- Ga5InN6 in P3m1, No. 156, Si substituting for Ga (Si_{Ga}) (site 1 of 5), 1 in 15: DFT-PBEsol substitution energy -0.28 eV
- rocksalt tin(II) telluride, Br substituting for Te (Br_{Te}), 1 in 16: PET-MAD-S 1.6 (machine-learned potential) substitution energy -0.33 eV
- Ca5Si3 in Fmmm, No. 69, Al substituting for Si (Al_{Si}) (8-fold site), 1 in 12: DFT-PBE (remark: doubtful: it includes the strain energy of another functional's geometry) substitution energy 0.82 eV
- Ba2Ag2CS in P-6m2, As substituting for C, 1 in 4: DFT (r2SCAN) (remark: doubtful: it includes the strain energy of another functional's geometry) substitution energy -4.36 eV